Simulation summary

When Sc₃Ga₂Al₃P₈ (Cmm2, No. 35) is calculated with r2SCAN, the theoretical minimum direct band gap is 1.171 eV.